Within r2SCAN meta-GGA, Zn(HSeO3)2 [P21/c] is found to have an electron band mass of 2.40 mₑ.
Within r2SCAN meta-GGA, LuNiH4 [Cmcm] is found to have an average Bader volume of Lu of 13.1 Å³, an average Bader volume of Ni of 11.4 Å³ and an average Bader volume of H of 5.4 Å³.
Within r2SCAN meta-GGA, Gd6WO12 [R-3] is found to have a Curie-Weiss temperature θCW of -25 K.
Within r2SCAN+rVV10, Y6SbAs3Se2 [C2/m] is found to have an yttrium 4d occupation number per atom of 2.0, an antimony 5s occupation number per atom of 1.5, a normalized first moment of the occupied Sb 5s projected density of states about EF of -9.78 eV, an antimony 5p occupation number per atom of 3.9, a normalized first moment of the occupied Sb 5p projected density of states about EF of -2.78 eV and an arsenic 4s occupation number per atom of 1.5.
Within r2SCAN meta-GGA, Ta2Ru3Pd3 [Pmmm] is found to have an optical dielectric constant (real part, 633 nm) of 7.3 and a dielectric loss factor ε″ at 633 nm wavelength of 42.
Within r2SCAN meta-GGA, Sm3CuSnS7 [P6_3] is found to have a Vzz at the Cu nucleus of 9.03 ×10²¹ V/m², an EFG asymmetry parameter η at the Cu site of 0.00, an abs(CQ) for Cu of 48.0 MHz, a max. NQR freq. (Cu) of 24.0 MHz, a Vzz at the Sn nucleus of -2.95 ×10²¹ V/m² and an EFG asymmetry parameter η at the Sn site of 0.00.
Na2Mn(CO3)(PO4) [P21/m] was studied in r2SCAN+U, where its shortest C–O bond length equals 1.24 Å, its shortest P–O bond length equals 1.53 Å, its shortest Mn–O bond length equals 1.93 Å and its shortest Na–O bond length equals 2.23 Å.
Within r2SCAN+rVV10, C15H15Hf [P6_3/m] is found to have an atomic volume of 9 Å^3/atom.
Zn3Al2Cr12Se24 [I-4m2] was studied in r2SCAN meta-GGA, where its me* (∥ ab) equals 0.41 mₑ and its effective mass of electrons along the crystallographic c axis equals 0.55 mₑ.
Within r2SCAN+rVV10, Y4PtPTe2 [P2/m] is found to have a density of states at the Fermi level with spin-orbit coupling of 0.53 per eV per atom.
Within r2SCAN meta-GGA, Ir2InGa2 [I4/mmm] is found to have a width of the hyperbolic frequency range of 0.14 eV and an average interband ε₂ between 800 and 2500 nm of 27.
CsCdAsCl6 [P312] was studied in r2SCAN+rVV10, where its energy above the convex hull equals 82 meV/atom, its cohesive energy per atom equals 2.81 eV per atom and its ρ equals 3.01 g/cc.